First-principles data

Q: What does LAK on r2SCAN geometries give for an O atom (bonded to 2 In and 2 Ga; 2.71 Å from the defect) at interstitial H (charge -1; as H on metal; nearest metals Zn at 1.6 Å, Ga at 1.8 Å, Ga at 2.6 Å, Ga at 3.2 Å and In at 3.2 Å) in a-InGaZnO (In:Ga:Zn = 1:2:1) (remark: such values missed their lab check; a learned potential made the glass; usually not the lowest form at this charge; includes a lasting rearrangement of the glass; the sign means little, as η is near 1)?
A: The ¹⁷O quadrupole coupling constant (C_Q) is -3.60 MHz.

Q: What does rev-vdW-DF2 on r2SCAN+rVV10 geometries give for one Se atom on free-standing monolayer 1H-MoS2 with O in place of one S of the upper face (remark: barely checked against measurements)?
A: The binding energy at the most stable site (relative to the free atom, positive if bound) is 1.62 eV and the ΔE vs a pristine-sheet adatom (deepest site) is 0.02 eV.

Q: What does HSE06 on r2SCAN geometries give for an Al atom dissolved interstitially in amorphous HfAl₂O₅ (charge state +3, E_F at midgap, averaged over the lowest-energy site of each cell) (remark: not checked against measurements; a learned potential made the glass; the glass settled further in some cells)?
A: The insertion energy relative to an isolated Al atom is -7.27 eV.

Q: What does RPBE//rev-vdW-DF2 give for the loss of one H atom from adsorbed CH₃CH₂OH to the Ru(0001) surface, leaving CH₃CHOH* and H*, at a PF₃ precoverage of 2.9 per nm² (surface cell area 1.02 nm²) (remark: not checked against measurements)?
A: The energy change of the surface reaction, each species adsorbed on its own is 0.17 eV.

Q: What does ωB97M-V/SMD//B3LYP-D4 give for the first transition state in the aqueous oxidation of the Al-N bond of AlCl2(H2O)-NH2 (a cluster model of AlN) by H2O2 (3 further explicit waters, etchant at 1 mol/L, multistep oxidation; at this point: Al-O forms and H transfer)?
A: The Wiberg bond order between the central Al and the leaving N is 0.38, the partial charge on the central Al from IAO population analysis is 1.19 e, the leaving-nitrogen IAO charge is -0.81 e and the Wiberg bond index (WBI) for the incipient Al–O bond is 0.23.

Q: What does rev-vdW-DF2 give for SiH₂I on Si-terminated CoSi₂(111) with a preadsorbed CH₂CHCH₂ density of 6.3 × 10¹⁴ cm⁻² (surface cell area 1.12 nm²) (remark: the surface itself rearranges; the layer rearranges into a higher form than its reference, and a lower one may exist; the search may have missed a lower arrangement of the layer)?
A: The Bader net charge Q_ads is -0.32 e, the work-function difference between the surface with and without the adsorbate is 0.12 eV and the wavenumber of the stiffest harmonic adsorbate mode is 2218 cm⁻¹.

Task: estimate the DFT-r2SCAN result for extra N atom at an interstitial site near the SiO₂/Si₃N₄ interface (in a-Si₃N₄, 3.1 Å from interface 1, nearest neighbours 1 N + 2 Si (q = +1) and 3 Si (q = -3)) (remark: one site in one model; the same calculation in HSE06 missed its lab check).
Answer: E(-1/-3) − E_V, with E_V of amorphous Si₃N₄ 2.50 eV

Task: estimate the DFT-r2SCAN result for an O atom (bonded to 1 In and 3 Zn; 2.90 Å from the defect) at an O vacancy holding one H (charge +1; as H on metal; the missing O was bonded to 1 In and 3 Zn; nearest metals Zn at 2.0 Å, Zn at 2.1 Å, In at 2.4 Å, Zn at 2.8 Å and Zn at 3.4 Å) in indium zinc oxide (amorphous, 1 In per 3 Zn) (remark: not checked against measurements; a learned potential made the glass; without the cell's charged background, about 0.2 eV higher per unit of positive charge; with the core hole its sign may differ).
Answer: O 1s BE shift (initial state only) vs. mean O BE of the defect-free film -0.06 eV and initial-state ΔBE(O 1s) vs. the same atom without the defect -0.06 eV

Task: estimate the PBEsol ΔSCF on r2SCAN+rVV10 geometries result for a C atom (bonded to 2 H, C and Si) of intact adsorbed (3-aminopropyl)triethoxysilane on bare Cu(111) surface (adsorbed at a surface density of 0.67 × 10¹⁴ per cm²) (remark: its lab check passed, but had no case like this).
Answer: C 1s core-level binding energy relative to E_F (calibrated against one experimental peak) 284.37 eV

Task: estimate the ωB97X-D3(BJ) result for the reactant complex of the gas-phase protolysis NbClF4 + HCl → NbCl2F3 + HF (singlet).
Answer: S − ΣS(free reactants) at 298 K, 1 bar -121.3 J/(mol K) and Σq_Hirshfeld (atoms of reactant 1) -0.18 e

Q: What does DFT-HSE06 give for the B_C–V_C complex in β-SiC (3C polytype, charge 0, spin 1/2, about Cs symmetry, nucleus: Si with 3 C at 1.86 to 1.91 Å, 3.19 Å from the atom with the most spin, mean of 2 alike)?
A: The net spin within the atom's Voronoi cell is 0.147 electrons, the integrated s spin density inside the atomic PAW sphere is 0.013 electrons, the p-projected spin magnetization within the atom's PAW sphere is 0.044 electrons and the atomic d spin population ρ_d (PAW sphere) is 0.007 electrons.

Q: What does ωB97M-V//r2SCAN+rVV10 give for the reaction Sc(PEt3)* + 3 F* → Sc vacancy + ScF3(PEt3)(g) at a top Sc atom (originally bonded to 5 F) on five-coordinate site of ScF₃(100) (1.62 nm² surface cell) (remark: not checked against measurements; includes a rearrangement of the surface; the vacancy's form may be peculiar to r2SCAN+rVV10)?
A: The energy required for desorption of the etch product is 5.86 eV.